Computed values

| formula | space group | theory | compression modulus [GPa] |
|---|---|---|---|
| NbVSe4 | Pm | rVV10 | 43 |